First-principles data

[r2SCAN meta-GGA] ε-Au3In, ε_biax = +1.5% in the (001) plane: distance from In to its farthest first-shell neighbor = 3.056 Å, (001) out-of-plane strain = -2.234 %
[HSE06 hybrid DFT] ordered InP0.4As0.6 (Cm), at p = 1.5 GPa: distance from In to its farthest first-shell neighbor = 2.626 Å, relative volume change = -2.260 %
[r2SCAN meta-GGA] ordered In0.5Al0.5P0.5As0.5 (Pmm2), ε_biax = -3.6% in the (010) plane: distance from In to its farthest first-shell neighbor = 2.563 Å, (010) out-of-plane strain = 2.653 %
[r2SCAN meta-GGA] rubidium potassium indium chloride (RbK2InCl4) (P2/m), ε_biax = +0.75% in the (001) plane: distance from In to its farthest first-shell neighbor = 3.241 Å, (001) out-of-plane strain = -0.943 %
[r2SCAN meta-GGA] silver zinc indium sulfide (AgZn3InS5) (P1), at p = 1 GPa: distance from In to its farthest first-shell neighbor = 2.501 Å, relative volume change = -1.359 %
[r²SCAN+D3(BJ)] ordered In0.25Al0.25Ga0.5Te0.25Se0.75 (Cm), ε_biax = -0.8% in the (100) plane: distance from In to its farthest first-shell neighbor = 2.756 Å, (100) out-of-plane strain = 0.537 %
[r2SCAN meta-GGA] As2In4NP (Cm), at p = 0.5 GPa: distance from In to its farthest first-shell neighbor = 2.563 Å, relative volume change = -0.716 %
[r2SCAN meta-GGA] As2B3InSb2 (Amm2), ε_biax = -4.5% in the (001) plane: distance from In to its farthest first-shell neighbor = 2.641 Å, (001) out-of-plane strain = 3.094 %